According to HSE06, substitutional Nb at the Hf site in an amorphous HfO2 stack between TiN(001) electrodes with 5.2 extra O/nm² (interface #1, 2.6 Å from the electrode's outermost atomic layer, first shell of 1 N and 7 O, 8.6×10¹³/cm²) (remark: one site in one model; only its sign was checked against measurements) has a Δφbn (positive if EWF rises) of -0.17 eV.